First-principles data

1. TiNbCuAu (P4mm): r²SCAN mean Bader charge (Ti) 1.26 e, mean Bader charge (Nb) 0.28 e, mean Bader charge (Cu) -0.38 e, mean Bader charge (Au) -1.17 e
2. ScCoAs (P21/m): r²SCAN mean Bader charge (Sc) 1.53 e, mean Bader charge (Co) -0.23 e, mean Bader charge (As) -1.30 e
3. CaZn2(O2)(PO4)2 (Pbcn): r²SCAN mean Bader charge (Ca) 1.67 e, mean Bader charge (Zn) 1.40 e, mean Bader charge (P) 3.88 e, mean Bader charge (O) -1.22 e
4. FrTl(SO4)2 (R-3): r²SCAN mean Bader charge (Fr) 0.95 e, mean Bader charge (Tl) 1.88 e, mean Bader charge (S) 4.06 e, mean Bader charge (O) -1.37 e
5. inverse Heusler Mn2NiIn: r²SCAN mean Bader charge (Mn) 0.35 e, mean Bader charge (Ni) -0.59 e, mean Bader charge (In) -0.11 e
6. Pt2RhSb (Cmmm): r²SCAN mean Bader charge (Pt) -0.48 e, mean Bader charge (Rh) -0.01 e, mean Bader charge (Sb) 0.98 e
7. Fe2Co3 (C2/m): r²SCAN mean Bader charge (Fe) 0.16 e, mean Bader charge (Co) -0.11 e
8. TlPuSn2I8 (P2/m): r2SCAN+U mean Bader charge (Tl) 0.60 e, mean Bader charge (Pu) 1.79 e, mean Bader charge (Sn) 1.02 e, mean Bader charge (I) -0.55 e